{"compound": "SrPt2Cd4", "space_group": "P42/mnm", "system": "r2SCAN structure", "method": "r2SCAN + SOC", "⟨vF⟩ [×10⁵ m/s]": 8.26}